[GGA-PBEsol] Y2CuAgSe4 (Pm, monoclinic), -1.2% biaxial strain in the (001) plane: mh* (harmonic average over directions) = 0.327 m0, strain energy = 2.449 meV per atom, mean in-plane stress (negative in compression) = -1.336 GPa
[revTPSS] BaZrPb2O6 (P4mm, tetragonal) (remark: doubtful): mh* (harmonic average over directions) = 0.684 m0
[LAK] cubic potassium metaniobate, at 12 GPa (remark: doubtful): mh* (harmonic average over directions) = 1.511 m0
[GFN1-xTB (tight binding)] SnGeSi4N8 (I-4, tetragonal): mh* (harmonic average over directions) = 2.108 m0, Hill-averaged shear modulus GH = 70.97 GPa, E_VRH = 185.9 GPa, elastic stiffness constant C11 = 233.6 GPa, elastic stiffness constant C12 = 139.5 GPa
[GGA-PBEsol] Pb2ScBiO6 (R-3) (remark: doubtful): mh* (harmonic average over directions) = 1.452 m0
[r²SCAN] C6H8As2 (P21/c, monoclinic), at 8 GPa: mh* (harmonic average over directions) = 0.318 m0
[r2SCAN+D3(BJ)] C3H7NO2 (P-1, triclinic), at 1 GPa (remark: doubtful: two programs disagree under rVV10): mh* (harmonic average over directions) = 3.782 m0
[LDA] SO2 (sulfur(IV) oxide) (Aea2, orthorhombic), at 0.5 GPa: mh* (harmonic average over directions) = 1.415 m0
[r2SCAN+D3(BJ)] Pd3Sb2S8 (P-3m1, trigonal): mh* (harmonic average over directions) = 1.439 m0
[GGA-PBEsol] Li3AsO4 (lithium orthoarsenate) (P-43n, cubic), +1.5% biaxial strain in the (001) plane: mh* (harmonic average over directions) = 1.784 m0, median photon energy of the optical transitions = 9.535 eV, strain energy = 1.607 meV per atom, mean in-plane stress (negative in compression) = 2.064 GPa
[N12] C16H8F6O6S2 (P-1), at 0.5 GPa (remark: doubtful): mh* (harmonic average over directions) = 3.279 m0
[r²SCAN] wurtzite cadmium(II) telluride: mh* (harmonic average over directions) = 0.250 m0, Hill-averaged shear modulus GH = 13.68 GPa, E_VRH = 36.84 GPa, elastic stiffness constant C11 = 59.28 GPa, elastic stiffness constant C12 = 32.77 GPa [observed: CdTe (F-43m): shear modulus 14 GPa (polycrystal, 298 K), Young's modulus 36.5 GPa; CdTe (zincblende, F-43m): hole mass 0.66 m_e (77 K)]
[TASK] Cs2HfBr5I (I4mm): mh* (harmonic average over directions) = 0.979 m0
[AK13] Cu4Lu4Se7S (Imm2): mh* (harmonic average over directions) = 1.457 m0
[MS1] C14H8O2 (P21/c), at 1 GPa (remark: doubtful): mh* (harmonic average over directions) = 2.389 m0
[rev-vdW-DF2] IF3 (iodine(III) fluoride) (P-1, triclinic) (remark: doubtful: it relaxed to a cell whose proportions differ from the given one's by over 8%): mh* (harmonic average over directions) = 1.495 m0